First-principles data

La₃SnP₄ in Pm3̄m, #221 / PET-OMAD-S (machine-learned potential) / B0 74 GPa
manganese metal in R3̄m, #166, at 5 GPa / MEAM (force field) (remark: without LO-TO splitting) / highest optical phonon frequency at Γ 227 1/cm
KBiSSe in R3m, #160 / SCAN+rVV10 (remark: doubtful) / orientationally averaged effective hole mass (harmonic average) 1.615 mₑ
LiLu₂RuO₆ in P2₁/c, #14 / HISS / atomic volume 10.8 Å³/atom